Calculated properties

monoclinic SnAuF$_3$ in P2$_1$/m, No. 11; r2SCAN+rVV10; net moment: 0.00 μB per atom
monoclinic MoFe$_2$O$_6$ in P2$_1$/c, No. 14; r2SCAN+U; net moment: 0.00 μB per atom
In5BiSe in P3; r2SCAN+rVV10; net moment: 0.00 μB per atom
BiSnF5 in C2/m; r2SCAN+rVV10; net moment: 0.00 μB per atom
orthorhombic ReHfBa$_2$N$_5$ in Cmcm, No. 63; r²SCAN; net moment: 0.00 μB per atom
RhZrSbSe5 in P-1; r2SCAN+rVV10; net moment: 0.00 μB per atom
orthorhombic FeAgSeO$_4$ in Imma, No. 74; r2SCAN+U+rVV10; net moment: 0.00 μB per atom
orthorhombic Sn$_2$PbHg$_3$NaK$_5$ in Ama2, No. 40; r2SCAN+rVV10; net moment: 0.00 μB per atom
trigonal SnAl$_2$As$_2$ in P3m1, No. 156; r2SCAN+rVV10; net moment: 0.00 μB per atom
tetragonal Ba$_2$As in I4/mmm, No. 139; r2SCAN+rVV10; net moment: 0.00 μB per atom
cubic Fe$_4$NbHf in F-43m, No. 216; r²SCAN; net moment: 1.26 μB per atom
orthorhombic RhBiO$_3$ in Cmcm, No. 63; r2SCAN+rVV10; net moment: 0.00 μB per atom